CoPt4Ge3 [I4/mmm]
functional: PBEsol+DMFT
largest persistent d-electron local moment in the paramagnet: 1.385 μ_B
max. instantaneous d moment: 1.734 μ_B
QP mass enhancement: 4.009

MoCr2Ge [Ama2], at 9 GPa
functional: r2SCAN meta-GGA
average volume per atom: 13 Å^3/atom

AlInBa2 [No. 160]
functional: HSE06 hybrid DFT
calculated electronic band gap: 0.0 eV

Ti3ZrO8 [No. 6], uniaxial strain ε = +2.4% along [010]
functional: rigid-ion Morse (force field)
strain-induced change in total energy: 6.157 meV/atom
longitudinal stress in uniaxial tension (+) or compression (−): 6.786 GPa

PtNO2F6 [No. 65], uniaxial strain ε = -0.8% along [010]
functional: HSE06+D3(BJ)
largest single-site spin moment (m_max): 0.571 μ_B

AlHgCoRh [No. 216]
functional: DFT-LDA
average volume per atom: 14 Å^3/atom

SnCd4STe2Se2 [No. 12], in the Pb4SnSTe2Se2 lattice
functional: N12
calculated minimum vertical band gap: 0.819 eV

AlGaFe [No. 107]
functional: r2SCAN+rVV10
ΔH_f: -0.1 eV per atom